Computed values

YTaO4 [P21] (+1.6% biaxial strain in the (001) plane) was studied in DFT (PBEsol), where its longest distance from Y to its first shell of neighbours equals 2.449 Å and its strain normal to the (001) plane equals -1.429 %.
Within DFT (LDA), tungsten molybdenum aluminum nitride (WMo<sub>2</sub>AlN<sub>4</sub>) [Cm, no. 8] (+2.25% biaxial strain in the (001) plane, other dimensions held) is found to have a density of states within about 0.2 eV of the Fermi level of 0.391 states/eV per atom.
Na4Li2Mn3O6 [C2/c] was studied in DFT (r2SCAN), where its magnetic moment equals 0.00 μB/atom.
Within DFT (LDA), hexagonal boron nitride is found to have a lowest optical phonon at the zone centre (negative if imaginary) of 40.68 cm⁻¹.
Within DFT (PBEsol), chromium iron boride (CrFeB<sub>4</sub>) [P-6m2, no. 187] (-2% uniaxial strain along [1-100]) is found to have a mean transverse strain of 0.574 %.
Ga<sub>2</sub>B<sub>3</sub>N<sub>4</sub>As [R3m, no. 160] (+2.4% biaxial strain in the (0001) plane, other dimensions held) was studied in PBE+D3(BJ), where its calculated band gap equals 0.00 eV.
Zn<sub>3</sub>CTe [P3m1, no. 156] was studied in MACE-MPA-0 (machine-learned potential), where its volume equals 17.5 Å³/atom.
Within DFT (PBEsol), intermetallic LuY [Pm-3m, no. 221] (remark: without LO-TO splitting) is found to have a highest zone-center phonon of 128 cm-1.
Al3V3N8 [P-6] was studied in DFT (LDA) (remark: doubtful), where its density of states within about 0.4 eV of the Fermi level equals 0.166 states/eV per atom.
Within PET-OMAD-S (machine-learned potential), ordered Cs<sub>0.5</sub>Rb<sub>0.5</sub>CuHfN<sub>2</sub> [I-42m, no. 121] is found to have a volume of 18.5 Å³/atom.
WNbSe<sub>3</sub>Te [P3m1, no. 156] (+1.5% biaxial strain in the (0001) plane) was studied in PBE+D3(BJ), where its volume equals 22.0 Å³/atom.
ordered W<sub>0.25</sub>Mo<sub>0.75</sub>S<sub>0.75</sub>Se<sub>1.25</sub> [P3m1, no. 156] (-1.2% biaxial strain in the (0001) plane) was studied in PBE+D3(BJ), where its energy relative to the unstrained cell equals 4.541 meV/atom and its mean in-plane stress, positive in tension equals -3.087 GPa.